{"formula": "aqueous hydrolysis intermediate for Ge-Si bond scission in the SiGe model cluster GeH2(SiH3)-SiH3 by H2O", "case": "6 further explicit waters, in pure water, direct path with no adduct; at this point: with the bond broken and a new group on the center", "xc": "B3LYP-D4/C-PCM", "distance between the central Ge and the leaving Si [angstrom]": 4.496, "internuclear separation R(Ge–O) of the new bond [angstrom]": 1.840, "angle between the newly bound group and the leaving group at the reaction center [°]": 39}
{"formula": "transition state in the aqueous oxidation of the Ge-Si bond of GeH3-SiH3 (a cluster model of SiGe) by ClO⁻", "case": "3 further explicit waters, etchant at 1 mol/L, one-step oxidation; at this point: Ge-O forms, Si-O forms, Ge-Si breaks and O-Cl breaks", "xc": "B3LYP-D4/C-PCM", "distance between the central Ge and the leaving Si [angstrom]": 2.483, "magnitude of the imaginary frequency ν‡ [1/cm]": 347, "Ge···O distance for the bond being formed [angstrom]": 2.732, "∠(forming bond, bond to LG) [°]": 41}